Simulation summary

Q: What does ωB97X-V give for the product complex for the gas-phase ligand-exchange reaction WH3(O)F + SiH4 → WH4(O) + SiH3F (multiplicity = 1)?
A: The W–Si bond length (additional bond between the reactants) is 2.77 Å, the order of the additional tungsten-silicon bond between the two reacting species from Mayer analysis is 0.44, the W–H bond length (additional bond between the reactants) is 1.83 Å, the order of the additional tungsten-hydrogen bond between the two reacting species from Mayer analysis is 0.43 and the Hirshfeld partial charge summed over the first reactant's atoms is -0.23 e.